{"compound": "CaAlAtO6", "space_group": "P-31c, No. 163", "method": "r²SCAN", "electron density-of-states effective mass [m_e]": 0.76, "effective density of states for electrons at T = 300 K [cm^-3]": 1.7e+19, "ΔE to next CB [eV]": 0.13, "effective hole mass [m_e]": 8.4, "hole density-of-states effective mass [m_e]": 19, "VB effective density of states at 300 K [cm^-3]": 2.1e+21}
{"compound": "Ba2TmPaS6", "space_group": "P21/c", "method": "r2SCAN+rVV10", "electron density-of-states effective mass [m_e]": 22, "effective density of states for electrons at T = 300 K [cm^-3]": 2.5e+21, "ΔE to next CB [eV]": 0.00, "effective hole mass [m_e]": 3.5, "hole density-of-states effective mass [m_e]": 8.5, "VB effective density of states at 300 K [cm^-3]": 6.2e+20}
{"compound": "TlRuCl6", "space_group": "R-3m", "method": "r2SCAN+rVV10", "electron density-of-states effective mass [m_e]": 9.9, "effective density of states for electrons at T = 300 K [cm^-3]": 7.8e+20, "CB1–CB2 separation within the CBM spin channel [eV]": 0.00, "effective hole mass [m_e]": 1.7, "hole density-of-states effective mass [m_e]": 1.8, "VB effective density of states at 300 K [cm^-3]": 6e+19}
{"compound": "CsLu2F7", "space_group": "Cmmm, No. 65", "method": "r²SCAN", "electron density-of-states effective mass [m_e]": 0.54, "effective density of states for electrons at T = 300 K [cm^-3]": 9.8e+18, "ΔE to next CB [eV]": 1.51, "effective hole mass [m_e]": 6.2, "hole density-of-states effective mass [m_e]": 12, "VB effective density of states at 300 K [cm^-3]": 1e+21}
{"compound": "Ba2MgUS6", "space_group": "P21/c", "method": "r2SCAN+rVV10", "electron density-of-states effective mass [m_e]": 37, "effective density of states for electrons at T = 300 K [cm^-3]": 5.5e+21, "ΔE to next CB [eV]": 0.00, "effective hole mass [m_e]": 2.3, "hole density-of-states effective mass [m_e]": 5.6, "VB effective density of states at 300 K [cm^-3]": 3.3e+20}
{"compound": "Cs2RbMo3F12", "space_group": "R-3m, No. 166", "method": "r2SCAN+U", "electron density-of-states effective mass [m_e]": 1.6, "effective density of states for electrons at T = 300 K [cm^-3]": 5.3e+19, "CB1–CB2 separation within the CBM spin channel [eV]": 0.41, "energy distance to the bottom of the conduction band of opposite spin [eV]": 0.10, "effective hole mass [m_e]": 5.2, "hole density-of-states effective mass [m_e]": 6.7}
{"compound": "FeAlO(PO4)", "space_group": "P21/c, No. 14", "method": "r2SCAN+U", "electron density-of-states effective mass [m_e]": 0.93, "effective density of states for electrons at T = 300 K [cm^-3]": 2.2e+19, "CB1–CB2 separation within the CBM spin channel [eV]": 0.17, "hole density-of-states effective mass [m_e]": 26, "VB effective density of states at 300 K [cm^-3]": 3.4e+21, "splitting between the top valence band and the next same-spin band [eV]": 0.06}
{"compound": "ZnGaON", "space_group": "Pca21, No. 29", "method": "r²SCAN", "electron density-of-states effective mass [m_e]": 0.19, "effective density of states for electrons at T = 300 K [cm^-3]": 2.1e+18, "ΔE to next CB [eV]": 3.49, "effective hole mass [m_e]": 1.4, "hole density-of-states effective mass [m_e]": 2.4, "VB effective density of states at 300 K [cm^-3]": 9.4e+19}
{"compound": "ordered CaSe0.25S0.75", "space_group": "P4/mmm, No. 123", "method": "r²SCAN", "electron density-of-states effective mass [m_e]": 0.99, "effective density of states for electrons at T = 300 K [cm^-3]": 2.5e+19, "ΔE to next CB [eV]": 0.00, "effective hole mass [m_e]": 0.81, "hole density-of-states effective mass [m_e]": 1.3, "VB effective density of states at 300 K [cm^-3]": 3.9e+19}
{"compound": "K3PaTe4", "space_group": "Cmmm, No. 65", "method": "r2SCAN+rVV10", "electron density-of-states effective mass [m_e]": 18, "effective density of states for electrons at T = 300 K [cm^-3]": 1.9e+21, "ΔE to next CB [eV]": 0.00, "effective hole mass [m_e]": 1.4, "hole density-of-states effective mass [m_e]": 1.4, "VB effective density of states at 300 K [cm^-3]": 4.3e+19}
{"compound": "K3NaPd2F9", "space_group": "P-3m1", "method": "r²SCAN", "electron density-of-states effective mass [m_e]": 5.8, "effective density of states for electrons at T = 300 K [cm^-3]": 3.5e+20, "CB1–CB2 separation within the CBM spin channel [eV]": 0.59, "effective hole mass [m_e]": 50, "hole density-of-states effective mass [m_e]": 16, "VB effective density of states at 300 K [cm^-3]": 1.6e+21}
{"compound": "Mn2(AsO4)(OH)", "space_group": "Pnnm, No. 58", "method": "r2SCAN+U", "electron density-of-states effective mass [m_e]": 0.45, "effective density of states for electrons at T = 300 K [cm^-3]": 7.6e+18, "CB1–CB2 separation within the CBM spin channel [eV]": 1.36, "effective hole mass [m_e]": 6.8, "hole density-of-states effective mass [m_e]": 8.2, "VB effective density of states at 300 K [cm^-3]": 5.8e+20}
{"compound": "MnSeO4", "space_group": "Pnma, No. 62", "method": "r2SCAN+U", "electron density-of-states effective mass [m_e]": 0.51, "effective density of states for electrons at T = 300 K [cm^-3]": 9.2e+18, "CB1–CB2 separation within the CBM spin channel [eV]": 1.35, "effective hole mass [m_e]": 5.7, "hole density-of-states effective mass [m_e]": 4.0, "VB effective density of states at 300 K [cm^-3]": 2e+20}
{"compound": "Na2MnSi2O6", "space_group": "Pnnm, No. 58", "method": "r2SCAN+U", "electron density-of-states effective mass [m_e]": 0.46, "effective density of states for electrons at T = 300 K [cm^-3]": 7.8e+18, "CB1–CB2 separation within the CBM spin channel [eV]": 1.20, "effective hole mass [m_e]": 17, "hole density-of-states effective mass [m_e]": 8.7, "VB effective density of states at 300 K [cm^-3]": 6.5e+20}
{"compound": "LiAlAs2O7", "space_group": "C2", "method": "r²SCAN", "electron density-of-states effective mass [m_e]": 0.48, "effective density of states for electrons at T = 300 K [cm^-3]": 8.3e+18, "ΔE to next CB [eV]": 2.86, "effective hole mass [m_e]": 3.2, "hole density-of-states effective mass [m_e]": 5.3, "VB effective density of states at 300 K [cm^-3]": 3.1e+20}
{"compound": "CaLaAgSe3", "space_group": "Cmcm, No. 63", "method": "r2SCAN+rVV10", "electron density-of-states effective mass [m_e]": 1.5, "effective density of states for electrons at T = 300 K [cm^-3]": 4.5e+19, "ΔE to next CB [eV]": 0.03, "effective hole mass [m_e]": 1.1, "hole density-of-states effective mass [m_e]": 1.2, "VB effective density of states at 300 K [cm^-3]": 3.2e+19}